Computed values

| compound | space group | case | functional | remark | result |
|---|---|---|---|---|---|
| Pt2CuGa | I4/mmm | - | HSE06 | doubtful: it includes the strain energy of another functional's geometry | energy of formation -0.65 eV per atom |
| NiAs-type SnCu | No. 194 | +2% isotropic strain within the (0001) plane | LDA | - | density of states within about 0.2 eV of the Fermi level 0.335 states/eV per atom; mean Fermi velocity 11.71 10⁵ m/s |
| TiVTa₆ | No. 123 | - | HISS+SOC | - | density of states within about 0.2 eV of the Fermi level 1.148 states/eV per atom |
| Sr₆SnGeO₂ | No. 225 | - | LDA | doubtful: the cell and its end members may not have kept one structure | energy of mixing from Sr3SnO and Sr3GeO in the Pm-3m structure 3.285 meV/atom |
| anatase titanium(IV) oxide | - | ε = +1.6% along [001], all other strain components zero | PET-OMAD-S (machine-learned potential) | - | lowest optical phonon at the zone centre (negative if imaginary) 120.3 cm⁻¹ |
| Si3Ge2Sn | P3m1 | -2.4% uniaxial strain along [0001], other dimensions held | PBEsol | - | density of states within about 0.2 eV of the Fermi level 0.103 states/eV per atom; energy relative to the unstrained cell 6.852 meV/atom; uniaxial stress, positive in tension -3.919 GPa |
| BaCuGaSn₂ | No. 107 | at the lattice parameters of BaPtGaSn₂ | PBEsol | - | resistivity from phonons at 300 K (in the basal plane) 13.14 μΩ cm; resistivity from phonons at 300 K (along c) 30.55 μΩ cm; electron-phonon coupling constant λ 0.362; electrons' mean free path at 300 K 10.48 nm |
| Sc₂In₂S | No. 166 | - | optPBE-vdW | - | volume 23.1 Å³ per atom |
| Ag2ZnSnS4 | Pc | +1.5% biaxial strain in the (001) plane | LDA | - | theoretical band gap 0.49 eV |
| Zr₃S₂Se₄ | No. 146 | under uniaxial strain of +1% in the [0001] direction | GFN1-xTB (tight binding) | doubtful: it relaxed to a cell whose proportions differ from the given one's by over 8% | volume 23.7 Å³ per atom |
| Nb₅Ru | No. 123 | - | AM05 | - | volume 16.9 Å³ per atom |
| Al₂Ga₂SiO₈ | No. 12 | - | PBEsol | - | mean electronic relative permittivity 3.430; long-wavelength refractive index (mean over directions) 1.852 |